Calculated properties

crystal, symmetry, system, theory, remark, result
Na2ZrCl6, R-3, -, r2SCAN+rVV10, -, calculated lowest direct bandgap 4.05 eV
orthorhombic GaMg2N4V(100) surface, No. 31, "top layer half a plane of Mg2N2, then GaVN2, Mg2N2 and GaVN2, from the bulk band edges", HSE06, -, IP 5.3 eV
orthorhombic CuO3Y(010) surface, No. 57, "top layer YO2, then Cu", r2SCAN, -, surface energy per unit area 1.2 J m⁻²
RuAsTe, P21/c, Te vacancy, HSE06, further charges may be stable, (2+/+) defect level above the top of the valence band 0.51 eV; (2+/+) defect level below the bottom of the conduction band 1.13 eV; (+/0) defect level above the top of the valence band 0.79 eV; donor ionization energy (+/0) 0.85 eV; acceptor ionization energy (0/-) 1.12 eV; (0/-) defect level below the bottom of the conduction band 0.52 eV
AlNb0.35Ta0.65O4, No. 12, statistically disordered mixed crystal, r2SCAN, -, atomic volume 12 Å³ per atom
B1 MgO, -, complex of a Sc-on-Mg substitution and a B-on-Mg substitution, PBE0, -, binding energy Eb (energy cost of separating the pair) for B_Mg^{+} + Sc_Mg^{+} -> (B_Mg–Sc_Mg)^{2+} 0.11 eV; binding energy Eb (energy cost of separating the pair) for B_Mg^{0} + Sc_Mg^{+} -> (B_Mg–Sc_Mg)^{+} 0.45 eV; binding energy Eb (energy cost of separating the pair) for B_Mg^{-} + Sc_Mg^{+} -> (B_Mg–Sc_Mg)^{0} 0.89 eV; binding energy Eb (energy cost of separating the pair) for B_Mg^{-} + Sc_Mg^{0} -> (B_Mg–Sc_Mg)^{-} 1.30 eV
rhombohedral AgInS2, No. 166, -, r2SCAN with HSE06 band edges, -, p-type Fermi-level pinning energy relative to the valence band maximum 0.37 eV; depth of the n-type pinning level below EC 0.02 eV
monoclinic Ca2O6RuSc(010) surface, No. 14, "top layer O, then O and Ca", r2SCAN, -, surface energy per unit area 1.5 J m⁻²
triclinic LaMo6S4Se4(001) surface, No. 1, "top layer half a plane of La, then Se and MoS", r2SCAN, -, workfunction 4.5 eV
monoclinic N2O3Zr3, No. 8, "Zr vacancy, site 2a at 0 0 0", r2SCAN with HSE06 band edges, -, unpaired-electron count n_unp at a net charge of +2 0.00; unpaired-electron count n_unp at a net charge of +1 1; unpaired-electron count n_unp at a net charge of 0 0.00; unpaired-electron count n_unp at a net charge of -4 0.00
hexagonal AsK3(0001) surface, No. 194, "top layer K, then KAs", r2SCAN+rVV10, -, perpendicular relaxation of the outermost potassium atoms away from the slab's central plane 0.02 Å
Sb4S3, R-3m, "(0001) surface, ending in Sb over Sb and S", r2SCAN+rVV10, -, E_cleav 26.7 meV Å⁻²; tensile surface stress τ averaged over in-plane directions 1.5 N/m
trigonal Bi3Br7S, No. 156, -, r2SCAN+rVV10, -, exfoliation energy normalised by in-plane area 11.8 meV Å⁻²; per-atom exfoliation energy 62 meV per atom; vacuum level shift ΔE_vac across the layer 0.02 eV
monoclinic OsSSb(100) surface, No. 14, "top layer Sb, then Os, from the bulk band edges", HSE06, -, IP 5.2 eV
monoclinic GaTe, No. 12, -, r2SCAN+rVV10, -, electron affinity of the monolayer 3.91 eV; monolayer thickness excluding van der Waals radii 3.56 Å; interlayer distance in the bulk crystal 6.15 Å; minimum interlayer atom–atom distance 3.92 Å
orthorhombic SV(100) surface, No. 63, "top layer S, then V", r2SCAN, -, filled surface-state level above Ev 0.10 eV; unoccupied surface-state position below the conduction band edge 0.46 eV; tensile surface stress τ averaged over in-plane directions 0.6 N/m
AgAl5S8, F-43m, "(100) surface, ending in half a plane of Ag over 2 S", r2SCAN, -, avg. surface energy γs 0.42 J m⁻²; mean tensile surface stress τ (in-plane average) 1.6 N/m
rhombohedral C3N6Sc2, No. 167, Cu interstitial, r2SCAN with HSE06 band edges, -, unpaired-electron count n_unp at a net charge of +2 1; unpaired-electron count n_unp at a net charge of +1 0.00; unpaired-electron count n_unp at a net charge of -1 0.00; unpaired-electron count n_unp at a net charge of -2 1
LaYNiPd, Amm2, "(100) surface, ending in YPd over LaNi and, on the other side, ending in LaNi over YPd", r2SCAN, -, avg. surface energy γs 1.14 J m⁻²; mean tensile surface stress τ (in-plane average) 0.7 N/m
tetragonal As4In2MgSn(101) surface, No. 121, "top layer half a plane of Mg, then As", r2SCAN+rVV10, -, surface energy per unit area 1.0 J m⁻²
Sr3ZnPtO6, R-3c, Sr vacancy, r2SCAN with HSE06 band edges, further charges may be stable, "0–0 transition energy for electron capture starting from charge state -1 3.38 eV; dFC (electron capture, initial charge state -1) 0.72 eV; average phonon energy ⟨ħω⟩ for electron trapping at a defect of charge -1 63 meV; lower limit of the Huang-Rhys parameter for electron capture at q = -1 11.4; classical electron capture barrier for charge state -1 2.48 eV; peak emission energy Eem for electron capture at charge -1 (if radiative) 2.66 eV"
Sr2Fe2O5, Ima2, "(110) surface, ending in half a plane of Fe over SrO", r2SCAN+U, -, sphere-integrated magnetic moment of the topmost iron atoms 3.06 Bohr magnetons
triclinic C20H31N8O11V3Zn2(010) surface, No. 1, "top layer half a plane of H, then N, from the bulk band edges", HSE06, -, electron affinity χ 3.2 eV
orthorhombic Cd2GeP4, No. 62, "Se-on-P substitution, site 4c at 0.1 0.25 0.96, in the growth that favours it most", r2SCAN with HSE06 band edges, -, defect formation energy of the +1 charge state for EF at the valence band edge 0.08 eV; defect formation energy of the 0 charge state for EF at the valence band edge 1.32 eV
Cu2Al2Te3Se, C2, "Cr on Cu's site, in the growth that favours it most", r2SCAN+rVV10 with HSE06 band edges, -, defect formation energy of the +1 charge state for EF at the valence band edge 0.80 eV; defect formation energy of the 0 charge state for EF at the valence band edge 1.38 eV; defect formation energy of the -2 charge state for EF at the valence band edge 5.92 eV
rhombohedral ordered ZnSe0.5S0.5, No. 160, self-localized electron, r2SCAN, no self-trapped carrier was found, stabilisation energy of the self-trapped state 0.00 eV
corundum (Al2O3), -, complex of the H interstitial and a F-on-O substitution, HSE06, a lower state of F_O–H_i(+3) may be missing, (3+/2+) defect level above the top of the valence band 0.12 eV; (3+/2+) defect level below the bottom of the conduction band 7.99 eV
orthorhombic HfO4Sn, No. 65, "Sn vacancy, in the growth that favours it most", r2SCAN with HSE06 band edges, -, energy of defect formation with the Fermi level at the gap centre 6.31 eV
zincospiroffite (O8Te3Zn2), -, O interstitial, HSE06, further charges may be stable, (0/2-) defect level above the top of the valence band 2.71 eV; (0/2-) defect level below the bottom of the conduction band 2.04 eV
YbPdBi, F-43m, "(100) surface, ending in half a plane of Pd over YbBi", r2SCAN+rVV10, -, tensile surface stress τ averaged over in-plane directions 0.5 N/m
triclinic Fe4Ni3O24P6(01-1) surface, No. 2, "top layer O (out of NiO2), then NiO (out of NiO2) and PO2", r2SCAN+U, -, filled surface-state level above Ev 0.39 eV; tensile surface stress τ averaged over in-plane directions 3.1 N/m
orthorhombic Ba2CaF6, No. 71, "Ca-on-Ba antisite defect, in the growth that favours it most", r2SCAN with HSE06 band edges, further charges may be stable, energy of defect formation with the Fermi level at the gap centre 0.06 eV